DFT results

## In4Se3S, sheet, +2.4% biaxial strain in its plane
SCAN results
hole conductivity effective mass (directional harmonic mean): 3.569 m₀

## GaAlPSb [R3m]
PBEsol results
remark: doubtful: the gap is so narrow that the bands may be inverted
hole conductivity effective mass (directional harmonic mean): 0.125 m₀

## Li2Be2GeS [P4mm]
PBE results
hole conductivity effective mass (directional harmonic mean): 0.481 m₀

## Y2ScAlN4 [R-3m]
PBE results
remark: doubtful: the gap is so narrow that the bands may be inverted
hole conductivity effective mass (directional harmonic mean): 0.418 m₀